compound, symmetry, system, functional, remark, result
Ti4SiO, "P2/m, No. 10", -, hybrid DFT (HSE06), -, density of states within about 0.2 eV of the Fermi energy 0.629 states/eV per atom
PbSi6C, P3m1, -, DFT (r2SCAN), -, density of states within about 0.2 eV of the Fermi energy 0.215 states/eV per atom
Y2ZnAl3, "P3m1, No. 156", -, DFT (r2SCAN), -, density of states within about 0.2 eV of the Fermi energy 0.413 states/eV per atom; isotropically averaged Drude plasma energy 3.526 eV; intraband plasma energy for polarisation parallel to the basal plane 3.869 eV; c-axis unscreened plasma energy 2.712 eV; mean ρ_0 × λ over crystal directions 20.56 10⁻¹⁶ Ω m²; ρλ figure of merit for basal-plane transport 17.84 10⁻¹⁶ Ω m²
Mn2FeNi, Pmm2, at 4 GPa, DFT (LDA), -, density of states within about 0.2 eV of the Fermi energy 1.114 states/eV per atom; mean Fermi velocity ⟨v_F⟩ 2.311 10⁵ m/s
CaLi2, "Fd-3m, No. 227", at the lattice parameters of CaAl2, DFT-PBEsol, -, density of states within about 0.2 eV of the Fermi energy 0.845 states/eV per atom; isotropically averaged Drude plasma energy 4.406 eV; mean ρ_0 × λ over crystal directions 10.88 10⁻¹⁶ Ω m²
TiRhCu, "C2/c, No. 15", -, hybrid DFT (HSE06), -, density of states within about 0.2 eV of the Fermi energy 0.301 states/eV per atom; G_VRH 52.51 GPa; aggregate Young's modulus Y (VRH) 144.1 GPa; VRH Poisson's ratio 0.372; polycrystalline P-wave velocity 5.481 km/s; transverse wave speed c_T in a polycrystalline solid 2.475 km/s
lutetium monosilicide (LuSi), "Cmcm, No. 63", -, HISS, -, density of states within about 0.2 eV of the Fermi energy 0.348 states/eV per atom
Z-phase TaCrN, "P4/nmm, No. 129", "biaxially strained by +1.5% in the (001) plane, cell otherwise fixed", hybrid DFT (HSE06), -, "density of states within about 0.2 eV of the Fermi energy 0.285 states/eV per atom; strain energy 13.91 meV atom⁻¹; average in-plane normal stress (+ tensile, − compressive) 13.05 GPa"
WRu5, "P-62m, No. 189", -, hybrid DFT (HSE06), -, density of states within about 0.2 eV of the Fermi energy 0.603 states/eV per atom; G_VRH 219.0 GPa; aggregate Young's modulus Y (VRH) 545.5 GPa; elastic stiffness constant C11 634.8 GPa; elastic stiffness constant C12 223.0 GPa; elastic stiffness constant C13 190.9 GPa
Cu5Al3, "Cmmm, No. 65", -, DFT (r2SCAN), -, density of states within about 0.2 eV of the Fermi energy 0.177 states/eV per atom
PTe, "I4/mmm, No. 139", -, PBEsol+SOC, -, density of states within about 0.2 eV of the Fermi energy 0.382 states/eV per atom; mean Fermi velocity ⟨v_F⟩ 9.865 10⁵ m/s
ZrSnTe4, P2/m, -, HSE06+D3(BJ), doubtful, density of states within about 0.2 eV of the Fermi energy 0.268 states/eV per atom